DFT results

CdMn₂Br₆ (P3̄1m, no. 162), freestanding sheet, 2 layers thick by r²SCAN+rVV10 -> net moment 1.11 μB/atom
iron monoboride(001) surface (Pnma, no. 62), t_film = 5.9 Å by GGA-PBEsol -> net moment 0.86 μB/atom
Ti₂Fe(001) surface (I4/mmm, no. 139), t_film = 9.4 Å by r²SCAN (remark: doubtful) -> net moment 0.01 μB/atom
MnFe₃PtPd(110) surface (Pmm2, no. 25), t_film = 8.5 Å by HSE -> net moment 2.42 μB/atom